Simulation summary

8H-SiC, started as P63mc / non-SCC DFTB (tight binding) / arithmetic mean of the Voigt and Reuss shear moduli 186.4 GPa / polycrystalline Young's modulus (Hill) 425.5 GPa / C11 460.9 GPa / C12 83.78 GPa / C13 49.23 GPa / C33 494.0 GPa [measured: SiC (alpha, P63mc): Young's modulus = 448 GPa (293 K); SiC (α, P63mc): shear modulus = 165 GPa]